PBEsol on HSE06 geometries run on baddeleyite-type hafnium oxide, sulfur-titanium pair (S_O–Ti_Hf), charge -1, spin 1/2, on the O site with 3 Hf at a mean 2.08 Å, about C1 symmetry, nucleus: Ti with 5 O at 1.91 to 2.20 Å and 1 S at 2.31 Å, part of the defect and with the most spin (remark: not checked against measurements) finished: C_Q(⁴⁷Ti) = 41.6 MHz
RPBE on r2SCAN geometries run on NiSi2 [Fm-3m], Ga migration by the vacancy mechanism, on Si's site, paired with a vacancy of Si (remark: not checked against measurements) finished: vacancy–solute binding energy, positive for attraction = -0.08 eV
LAK on r2SCAN geometries run on amorphous GaZnO_x (Ga/Zn = 5/1), O atom (bonded to 3 Ga; 3.75 Å from the defect) at interstitial H (charge -1; as H on metal; nearest metals Zn at 1.7 Å, Ga at 1.7 Å, Zn at 2.8 Å, Ga at 3.1 Å and Ga at 3.1 Å) (remark: such values missed their lab check; a learned potential made the glass; usually not the lowest form at this charge; the sign means little, as η is near 1) finished: electric quadrupole coupling constant C_Q of the O-17 nucleus = 5.01 MHz
PW6B95-D3(BJ)//ωB97X-D3(BJ) run on gas-phase abstraction Co(N,N,N',N'-tetramethylethylenediamine)Cl2 + NH2 → Co(CH3N(CH2)CH2CH2N(CH3)CH3)Cl2 + NH3, tmeda: tetramethylethylenediamine (remark: the same calculation in ωB97M-V missed its lab check on transition metals' reaction enthalpies; spin-contaminated) finished: enthalpy of reaction at 298 K = -95.3 kJ mol⁻¹
HSE06-D3(BJ)//r2SCAN+rVV10 run on α-quartz SiO2(10-10) at 7.6 vicinal silanol groups/nm², etch step (*O)3SiF + HF(g) + NH3(g) → (*O)2SiF2 + *OH + NH3(g) (HF breaking the Si-O back bond, with NH3 as the proton's relay), 1.31 nm² slab model (remark: not checked against measurements; a better way to the gas may need less; the reference surface relaxed to a lower form) finished: desorption energy of the gas-phase product = 0.36 eV
RPBE//rev-vdW-DF2 run on the reaction HfCp(NH)Cl2* → Hf(HCl)CpNCl* on Hf/N-terminated HfN(100) (remark: no saddle, and the path may rise further; the top lies below the separated reactants or products) finished: energy of the highest point on the proposed path relative to the adsorbed reactant = 3.10 eV
harmonic transition-state theory on RPBE//rev-vdW-DF2 run on reaction MoH2(EtCp)2* → MoH2(EtCp)* + (EtCp)* on Mo(110) precovered with 1.7 (EtCp) per nm², lateral cell area: 1.75 nm² (remark: only an estimate, as no saddle converged; may be too fast, as any rise to the separated fragments isn't counted) finished: log10 of the reactive sticking probability at 300 °C, assuming no blocking by the layer = -9.2
PBEsol run on (2×1)-reconstructed Ge(100) surface with each dimer atom capped by a single H, band of the antisymmetric N-C stretch of CH3 bonded to N (3 modes per cell) at the reacting site after the step Ge-H* + Hf(NMe2)4 → Ge-Hf(NMe2)3* + HNMe2, A_cell = 1.3 nm² (remark: the product may have lower forms) finished: intensity-weighted centroid of the harmonic frequencies = 1181 cm⁻¹
HSE06 run on 4H-silicon carbide, ruthenium incorporated on the silicon sublattice (Ru_Si), 4H polytype, charge -1, spin 1/2, on the hexagonal site of Si, about Cs symmetry, nucleus: C with 3 Si at 1.83 Å and 1 Ru at 2.07 Å, 2.07 Å from the atom with the most spin finished: ¹³C Fermi contact term a = 16.2 MHz, ¹³C anisotropic hyperfine parameter b (A∥ = a + 2b) = 6.30 MHz, N↑ − N↓ in the atom's Voronoi cell = 0.073 electrons, PAW-sphere s spin population of the atom = 0.003 electrons, PAW-sphere p spin population of the atom = 0.028 electrons
HISS + one-dimensional multiphonon theory with HSE06 coupling run on zinc-blende ZnSe [F-43m], titanium incorporated on the zinc sublattice (Ti_Zn), N↑ − N↓ equivalent to 0 μB at q = +2 and 1 μB at q = +1 (remark: other routes probably dominate; such values missed their lab check badly, and real capture can be far faster) finished: σ_p (direct multiphonon, 300 K, q = +1) = 1.1e-23 cm²
r2SCAN molecular dynamics run on BN (boron nitride), B recoil, hexagonal BN structure, atom with 3 N neighbours, 192 atoms at 0 K, lattice from r2SCAN+rVV10, recoil direction [-0.54 -0.46 1 0.4] (43° from a bond), passing 0.8 Å from the B atom 5.0 Å along the path (remark: not checked against measurements) finished: excess energy of the relaxed damaged cell over the undamaged cell following a recoil of 35.7 eV = 15.40 eV
PBEsol on r2SCAN+rVV10 geometries run on m-HfO2 (-111) slab in vacuum (P21/c, 6 cation layers), La-doped on Hf sites in a 2×1 cell, 2 La and 1 O vacancy per 87 Å² cell, bare, dopants in the outermost cation layer (remark: not checked against measurements) finished: solution energy E_sol of La from hexagonal La2O3, with release of monoclinic HfO2 = -0.712 eV per La, change in vacuum-level offset upon doping (face nearer the dopants minus far face) = -0.82 eV